DFT results

Formula, Functional, Result
trigonal CaZn2As2 (10-11) on a tetragonal AlInAs2 (100) [zincblende (110)] substrate, r²SCAN+rVV10 with HSE06 band edges, Ev(CaZn2As2) - Ev(AlInAs2) 0.58 eV; Ec(CaZn2As2) - Ec(AlInAs2) 0.40 eV
half-Heusler YPtSb (110) on a monoclinic LuNbO4 (110) substrate, r²SCAN+rVV10 with HSE06 band edges, Ev(YPtSb) - Ev(LuNbO4) 4.32 eV; Ec(YPtSb) - Ec(LuNbO4) -0.25 eV
P2/c MgWO4(010) on P41212 TeO2(101), r²SCAN+rVV10 with HSE06 band edges, Ev(MgWO4) - Ev(TeO2) -0.28 eV; Ec(MgWO4) - Ec(TeO2) 0.40 eV
P-3m1 Ge2Sb2Te5(0001) on P4mm BaTiO3(110), r²SCAN+rVV10 with HSE06 band edges, Ev(Ge2Sb2Te5) - Ev(BaTiO3) 2.38 eV; Ec(Ge2Sb2Te5) - Ec(BaTiO3) -0.57 eV